{"compound": "InGa7Se7S", "space_group": "P3m1", "method": "DFT-LDA", "electron effective mass [m_e]": 0.11}
{"compound": "tetragonal HfZrPt2AlBi", "space_group": "I-4", "system": "-1% uniaxial strain along [001]", "method": "GGA-PBEsol", "electron effective mass [m_e]": 0.68}
{"compound": "monoclinic Pb5ZnSe6", "space_group": "C2/m", "method": "GGA-PBEsol", "remark": "doubtful", "electron effective mass [m_e]": 0.23}
{"compound": "ordered SnSe0.5Te0.5", "system": "free-standing 2D crystal", "method": "r²SCAN", "electron effective mass [m_e]": 0.10}
{"compound": "trigonal Ba2SrZr2TiO9", "space_group": "P-3m1", "method": "r²SCAN", "electron effective mass [m_e]": 0.68}
{"compound": "orthorhombic Cs3KRb2Te6", "space_group": "Imm2", "method": "r²SCAN", "electron effective mass [m_e]": 0.32}
{"compound": "monoclinic Cs3KAg2Sb2", "space_group": "Pm", "method": "rMGGAC", "electron effective mass [m_e]": 0.51}
{"compound": "rhombohedral PbNiC2O6", "space_group": "R-3m", "system": "at 5 GPa", "method": "r²SCAN", "remark": "doubtful", "electron effective mass [m_e]": 1.72}
{"compound": "trigonal MgHg2Zn3Te6", "space_group": "P3m1", "method": "mTASK", "electron effective mass [m_e]": 0.11}
{"compound": "SrCdSCl2", "space_group": "P2/m", "method": "rev-vdW-DF2", "electron effective mass [m_e]": 0.24}
{"compound": "trigonal CdZn2SeTe2", "space_group": "P3m1", "method": "r²SCAN", "electron effective mass [m_e]": 0.11}
{"compound": "HfSn2GeO8", "space_group": "Cmmm", "method": "GGA-PBEsol", "electron effective mass [m_e]": 0.27}
{"compound": "rhombohedral BiAlO3", "space_group": "R3m", "method": "rSCAN", "electron effective mass [m_e]": 0.31}
{"compound": "tetragonal ordered Si0.5Ge0.5O2", "space_group": "I-4", "system": "+5.4% shear strain between [100] and [001]", "method": "r²SCAN", "electron effective mass [m_e]": 0.54}
{"compound": "orthorhombic BaAgCuSe2", "space_group": "Cmme", "method": "GGA-PBEsol", "remark": "doubtful", "electron effective mass [m_e]": 0.44}
{"compound": "rhombohedral Na3AuS2", "space_group": "R32", "method": "HSE", "electron effective mass [m_e]": 0.52}
{"compound": "Ba2MnP2O8", "space_group": "C2/m", "system": "+0.8% biaxial strain in the (001) plane", "method": "r²SCAN", "electron effective mass [m_e]": 1.24}
{"compound": "PbI2 (plumbous iodide)", "system": "free-standing 2D crystal, +1% biaxial strain in its plane", "method": "rSCAN", "electron effective mass [m_e]": 0.29}
{"compound": "orthorhombic La4PtO8", "space_group": "Cmmm", "system": "on the lattice of La4NiO8", "method": "HSE", "electron effective mass [m_e]": 0.50}
{"compound": "rhombohedral SrCa2Al4O9", "space_group": "R32", "method": "r²SCAN", "electron effective mass [m_e]": 0.75}
{"compound": "alpha-cristobalite GeO2", "space_group": "P41212", "method": "HSE", "electron effective mass [m_e]": 0.44}
{"compound": "cubic NaAu3HfTe4", "space_group": "P-43m", "system": "+3.6% biaxial strain in the (001) plane", "method": "HSE", "electron effective mass [m_e]": 0.17}
{"compound": "PbC2O4", "space_group": "C2/c", "system": "+0.8% biaxial strain in the (010) plane", "method": "vdW-DF2", "remark": "doubtful", "electron effective mass [m_e]": 2.92}
{"compound": "orthorhombic C3Se2", "space_group": "Cmce", "method": "r2SCAN+D3(BJ)", "electron effective mass [m_e]": 1.06}
{"compound": "tetragonal MgCd2Zn2O5", "space_group": "I-4m2", "method": "DFT-LDA", "electron effective mass [m_e]": 0.11}
{"compound": "K3BBi2", "space_group": "C2/c", "method": "HSE", "electron effective mass [m_e]": 0.41}
{"compound": "monoclinic SrPb2SnTe3S", "space_group": "Pm", "system": "-2% uniaxial strain along [100]", "method": "HLE17", "electron effective mass [m_e]": 0.36}
{"compound": "rhombohedral C3H12AlN", "space_group": "R3m", "system": "+3.6% biaxial strain in the (11-20) plane, other dimensions held", "method": "rVV10", "electron effective mass [m_e]": 1.68}
{"compound": "rhombohedral H4MnAs3NS6", "space_group": "R3", "system": "+0.75% biaxial strain in the (0001) plane", "method": "r²SCAN", "electron effective mass [m_e]": 1.01}
{"compound": "triclinic C11H12FIN4O3", "space_group": "P1", "system": "at 1 GPa", "method": "vdW-DF3-opt1", "electron effective mass [m_e]": 1.77}
{"compound": "monoclinic C10H4Br2N4S4", "space_group": "P21/c", "system": "at 1 GPa", "method": "DFT-LDA", "electron effective mass [m_e]": 1.61}
{"compound": "rhombohedral MgSnCl6", "space_group": "R-3", "method": "TASK", "electron effective mass [m_e]": 1.39}